| formula | space group | case | theory | remark | result |
|---|---|---|---|---|---|
| KTlSe | No. 216 | - | HSE06 | - | calculated direct band gap 1.86 eV; crystallographic density D_x 3.62 g/cc |
| Li2BeOF2 | R3m | gap: G0W0 | the Bethe-Salpeter equation (on r2SCAN's bands, from G0W0's gap) | - | calculated excitation energy of the lowest bright exciton (using the G0W0 quasiparticle gap) 10.25 eV |
| Si | No. 152 | - | r2SCAN | - | total magnetic moment per atom 0.00 μ_B/atom |
| Li2NiO3 | No. 12 | - | r2SCAN | - | crystallographic density D_x 4.24 g/cc; energy relative to the most stable decomposition products -81 meV per atom; energy of cohesion 4.39 eV/atom |
| Hf2ZrGeO8 | I-42m | - | r2SCAN | - | heat of formation -3.30 eV/atom |
| RbBeP | Cmce | - | r2SCAN+rVV10 | - | shear modulus G 23 GPa; elastic modulus (E) 58 GPa |
| IrSbP | P21212 | - | r2SCAN | - | crystallographic density D_x 10.22 g/cc; energy relative to the most stable decomposition products 62 meV per atom; energy of cohesion 4.93 eV/atom |
| Na3AlAs2 | Ibam | - | r2SCANh | - | atomic volume 24.1 Å³ per atom |
| Rb2CrTiCl6 | No. 15 | - | r2SCAN+U+rVV10 | - | heat of formation -1.91 eV/atom |
| MoAl5B2C2 | No. 156 | - | r2SCAN | - | total magnetic moment per atom 0.00 μ_B/atom |
| TiTa2VC4 | No. 139 | - | r2SCAN | - | crystallographic density D_x 10.10 g/cc; energy of cohesion 7.71 eV/atom; density of states at the Fermi energy 0.28 per eV per atom |
| Ra7Rh2O11 | No. 139 | - | r2SCAN | the magnetic order is undecided | site magnetic moment (max.) 0.57 μB; μ_0M 0.00 T; spin polarization ratio at the Fermi energy (absolute value) 0.0 %; ferromagnetic stabilization energy relative to the lowest competing magnetic order 0.0 meV per magnetic atom |
| YSc3Ge2 | No. 129 | - | r2SCAN | - | crystallographic density D_x 4.63 g/cc; energy relative to the most stable decomposition products 37 meV per atom; energy of cohesion 4.79 eV/atom; density of states at the Fermi energy 0.63 per eV per atom |
| CaMg2P2 | No. 164 | - | PBE | - | atomic volume 21.7 Å³ per atom |
| Na2MnN2 | No. 72 | - | r2SCAN | - | atomic volume 13.0 Å³ per atom |
| KMn3O6 | No. 10 | - | r2SCAN+U | - | heat of formation -1.91 eV/atom |
| CuBO2 | No. 166 | - | r2SCAN | - | crystallographic density D_x 5.88 g/cc; energy relative to the most stable decomposition products 710 meV per atom; energy of cohesion 5.06 eV/atom |
| Bi3Al2Te3I2Br7 | No. 8 | - | rev-vdW-DF2 | - | total magnetic moment per atom 0.00 μ_B/atom |
| UBr3Cl | Imm2 | - | r2SCAN+rVV10 | - | atomic volume 29.6 Å³ per atom |
| CsBeF3 | Ama2 | - | r2SCAN0 | - | heat of formation -3.46 eV/atom |
| Na2CdO2 | No. 9 | - | HSE06 | - | calculated energy band gap 1.93 eV |
| FeCuBe4 | No. 216 | - | r2SCAN | - | crystallographic density D_x 4.82 g/cc; energy relative to the most stable decomposition products 125 meV per atom; energy of cohesion 4.03 eV/atom; density of states at the Fermi energy 0.35 per eV per atom |
| HgPdS2 | No. 88 | - | r2SCAN+rVV10 | - | calculated energy band gap 0.76 eV |
| Sb2B4O9 | No. 1 | - | PBE | - | atomic volume 32.6 Å³ per atom |